{"compound": "CoHfRuSi₂", "space_group": "Cmme", "method": "PET-OMat-S (machine-learned potential)", "formation energy [eV per atom]": -0.72}
{"compound": "ordered Hf₀.₅Ti₀.₅GeO₄", "space_group": "Pmm2", "method": "optB88-vdW", "remark": "doubtful: it includes the strain energy of another functional's geometry", "formation energy [eV per atom]": -2.46}